DFT results

Calculations on the gas-phase reaction SeH(hmds) → SeH + hmds (hmds: bis(trimethylsilyl)amido) with a collision-limit estimate on ωB97M(2)//PBE0-D3(BJ) (remark: not checked against measurements) yield an upper bound on log10(k∞/s⁻¹) at 200 °C of -10.2, an upper bound on log10(k∞/s⁻¹) at 300 °C of -5.2 and an upper bound on log10(k∞/s⁻¹) at 400 °C of -1.7.

Calculations on the gas-phase reaction BMe2(Me-amd) → BMe(Me-amd) + Me (Me-amd: N,N'-dimethylacetamidinato) with a collision-limit estimate on CCSD(T)//PBE0-D3(BJ) (remark: not checked against measurements) yield an upper bound on log10(k∞/s⁻¹) at 200 °C of -18.3, an upper bound on log10(k∞/s⁻¹) at 300 °C of -11.8 and an upper bound on log10(k∞/s⁻¹) at 400 °C of -7.3.

With a collision-limit estimate on ωB97M(2)//PBE0-D3(BJ), we obtain for the gas-phase reaction AsMe2(CF3) → AsMe2 + CF3 (remark: not checked against measurements) an upper bound on log10(k∞/s⁻¹) at 200 °C of -12.6, an upper bound on log10(k∞/s⁻¹) at 300 °C of -7.1 and an upper bound on log10(k∞/s⁻¹) at 400 °C of -3.3.

With a collision-limit estimate on ωB97M(2)//PBE0-D3(BJ), we obtain for the gas-phase reaction Mg(EtCp)2 → Mg(EtCp) + EtCp (remark: not checked against measurements) an upper bound on log10(k∞/s⁻¹) at 200 °C of -15.4, an upper bound on log10(k∞/s⁻¹) at 300 °C of -9.1 and an upper bound on log10(k∞/s⁻¹) at 400 °C of -4.7.

With a collision-limit estimate on PBE0-D3(BJ), we obtain for the gas-phase reaction GaF2Cl → GaF2 + Cl (remark: not checked against measurements) an upper bound on log10(k∞/s⁻¹) at 200 °C of -26.9, an upper bound on log10(k∞/s⁻¹) at 300 °C of -19.3 and an upper bound on log10(k∞/s⁻¹) at 400 °C of -14.0.

With a collision-limit estimate on CCSD(T)//PBE0-D3(BJ), we obtain for the gas-phase reaction Ti(C5Me5)H3 → Ti(C5Me5)H2 + H (remark: not checked against measurements; a structure keeps a stray imaginary mode) an upper bound on log10(k∞/s⁻¹) at 200 °C of -9.3, an upper bound on log10(k∞/s⁻¹) at 300 °C of -4.5 and an upper bound on log10(k∞/s⁻¹) at 400 °C of -1.0.

With a collision-limit estimate on r²SCAN-D4//PBE0-D3(BJ), we obtain for the gas-phase reaction SiF3(OEt) → SiF2(OEt) + F (remark: not checked against measurements) an upper bound on log10(k∞/s⁻¹) at 200 °C of -55.4, an upper bound on log10(k∞/s⁻¹) at 300 °C of -42.6 and an upper bound on log10(k∞/s⁻¹) at 400 °C of -33.6.

Calculations on the gas-phase reaction BH2(OtBu) → BH2 + OtBu with a collision-limit estimate on ωB97M-V//PBE0-D3(BJ) (remark: not checked against measurements) yield an upper bound on log10(k∞/s⁻¹) at 200 °C of -46.3, an upper bound on log10(k∞/s⁻¹) at 300 °C of -34.9 and an upper bound on log10(k∞/s⁻¹) at 400 °C of -26.9.

Calculations on the gas-phase reaction YCp2I → YCp2 + I with a collision-limit estimate on ωB97M(2)//PBE0-D3(BJ) (remark: not checked against measurements) yield an upper bound on log10(k∞/s⁻¹) at 200 °C of -27.6, an upper bound on log10(k∞/s⁻¹) at 300 °C of -19.8 and an upper bound on log10(k∞/s⁻¹) at 400 °C of -14.4.

Calculations on the gas-phase reaction TiMe(NMe2)3 → TiMe(NMe2)2 + NMe2 with a collision-limit estimate on PBE0-D3(BJ) (remark: not checked against measurements) yield an upper bound on log10(k∞/s⁻¹) at 200 °C of -14.9, an upper bound on log10(k∞/s⁻¹) at 300 °C of -8.7 and an upper bound on log10(k∞/s⁻¹) at 400 °C of -4.3.

With a collision-limit estimate on CCSD(T)//PBE0-D3(BJ), we obtain for the gas-phase reaction ZrF4(OH2) → ZrF4 + H2O (remark: not checked against measurements) an upper bound on log10(k∞/s⁻¹) at 200 °C of 8.4, an upper bound on log10(k∞/s⁻¹) at 300 °C of 9.7 and an upper bound on log10(k∞/s⁻¹) at 400 °C of 10.6.

Calculations on the gas-phase reaction AlMe2(SiCl3) → AlMe2 + SiCl3 with a collision-limit estimate on ωB97M(2)//PBE0-D3(BJ) (remark: not checked against measurements) yield an upper bound on log10(k∞/s⁻¹) at 200 °C of -16.6, an upper bound on log10(k∞/s⁻¹) at 300 °C of -10.5 and an upper bound on log10(k∞/s⁻¹) at 400 °C of -6.3.

Calculations on the gas-phase reaction NBr2 → NBr + Br with a collision-limit estimate on ωB97M-V//PBE0-D3(BJ) (remark: not checked against measurements) yield an upper bound on log10(k∞/s⁻¹) at 200 °C of -0.2, an upper bound on log10(k∞/s⁻¹) at 300 °C of 2.6 and an upper bound on log10(k∞/s⁻¹) at 400 °C of 4.5.

Calculations on the gas-phase reaction P(CF3)3 → P(CF3)2 + CF3 with a collision-limit estimate on PBE0-D3(BJ) (remark: not checked against measurements) yield an upper bound on log10(k∞/s⁻¹) at 200 °C of -9.5, an upper bound on log10(k∞/s⁻¹) at 300 °C of -4.3 and an upper bound on log10(k∞/s⁻¹) at 400 °C of -0.7.

With a collision-limit estimate on CCSD(T)//PBE0-D3(BJ), we obtain for the gas-phase reaction In(NH2)2(NMe2) → In(NH2)2 + NMe2 (remark: not checked against measurements) an upper bound on log10(k∞/s⁻¹) at 200 °C of -7.8, an upper bound on log10(k∞/s⁻¹) at 300 °C of -3.1 and an upper bound on log10(k∞/s⁻¹) at 400 °C of 0.3.

With a collision-limit estimate on ωB97M(2)//PBE0-D3(BJ), we obtain for the gas-phase reaction [GaH2(OH)]2 → 2 GaH2(OH) (remark: not checked against measurements) an upper bound on log10(k∞/s⁻¹) at 200 °C of -0.7, an upper bound on log10(k∞/s⁻¹) at 300 °C of 2.7 and an upper bound on log10(k∞/s⁻¹) at 400 °C of 5.0.

Calculations on the gas-phase reaction ZrCl2(NH2)2 → ZrCl2(NH2) + NH2 with a collision-limit estimate on CCSD(T)//PBE0-D3(BJ) (remark: not checked against measurements) yield an upper bound on log10(k∞/s⁻¹) at 200 °C of -27.4, an upper bound on log10(k∞/s⁻¹) at 300 °C of -19.6 and an upper bound on log10(k∞/s⁻¹) at 400 °C of -14.1.

Calculations on the gas-phase reaction [InH2(vinyl)]2 → 2 InH2(vinyl) with a collision-limit estimate on r²SCAN-D4//PBE0-D3(BJ) (remark: not checked against measurements) yield an upper bound on log10(k∞/s⁻¹) at 200 °C of 8.7, an upper bound on log10(k∞/s⁻¹) at 300 °C of 10.6 and an upper bound on log10(k∞/s⁻¹) at 400 °C of 11.9.

Calculations on the gas-phase reaction HfCl3(OPh) → HfCl3 + OPh with a collision-limit estimate on CCSD(T)//PBE0-D3(BJ) (remark: not checked against measurements) yield an upper bound on log10(k∞/s⁻¹) at 200 °C of -31.3, an upper bound on log10(k∞/s⁻¹) at 300 °C of -22.6 and an upper bound on log10(k∞/s⁻¹) at 400 °C of -16.5.

With a collision-limit estimate on CCSD(T)//PBE0-D3(BJ), we obtain for the gas-phase reaction Hf(GeH3)(NMe2)3 → Hf(NMe2)3 + GeH3 (remark: not checked against measurements) an upper bound on log10(k∞/s⁻¹) at 200 °C of -15.4, an upper bound on log10(k∞/s⁻¹) at 300 °C of -9.5 and an upper bound on log10(k∞/s⁻¹) at 400 °C of -5.4.

With a collision-limit estimate on CCSD(T)//PBE0-D3(BJ), we obtain for the gas-phase reaction GeH3(OMe) → GeH3 + OMe (remark: not checked against measurements) an upper bound on log10(k∞/s⁻¹) at 200 °C of -22.5, an upper bound on log10(k∞/s⁻¹) at 300 °C of -15.4 and an upper bound on log10(k∞/s⁻¹) at 400 °C of -10.5.

Calculations on the gas-phase reaction MoCp(allyl)(CO)2 → MoCp(CO)2 + allyl with a collision-limit estimate on r²SCAN-D4//PBE0-D3(BJ) (remark: not checked against measurements; a ground state's spin is unsure) yield an upper bound on log10(k∞/s⁻¹) at 200 °C of -14.2, an upper bound on log10(k∞/s⁻¹) at 300 °C of -8.1 and an upper bound on log10(k∞/s⁻¹) at 400 °C of -3.9.

Calculations on the gas-phase reaction WCl2(OiPr)4 → WCl2(OiPr)3 + OiPr with a collision-limit estimate on PBE0-D3(BJ) (remark: not checked against measurements) yield an upper bound on log10(k∞/s⁻¹) at 200 °C of -13.3, an upper bound on log10(k∞/s⁻¹) at 300 °C of -7.4 and an upper bound on log10(k∞/s⁻¹) at 400 °C of -3.2.

Calculations on the gas-phase reaction GeMe(NMe2)3 → GeMe(NMe2)2 + NMe2 with a collision-limit estimate on PBE0-D3(BJ) (remark: not checked against measurements) yield an upper bound on log10(k∞/s⁻¹) at 200 °C of -11.5, an upper bound on log10(k∞/s⁻¹) at 300 °C of -5.9 and an upper bound on log10(k∞/s⁻¹) at 400 °C of -2.0.